Simulation summary

Calculations on an ordered alloy with Se substituting for 1 of 16 Ge atoms in germanium (Ge) (Fd-3m) (cell formula Ge15Se, SG F-43m, charge 0) with DFT (r2SCAN) (remark: good to about 1 Å³) yield a volume change per Se atom (from the pure host) of 12.2 Å³.